First-principles data

| crystal | symmetry | functional | remark | enthalpy of mixing ΔH_mix from the Pnma end members Sb2S3 and Bi2S3 [meV/atom] |
|---|---|---|---|---|
| Bi7SbS12 | Pm, no. 6 | TPSS | doubtful: it includes the strain energy of another functional's geometry | 1.634 |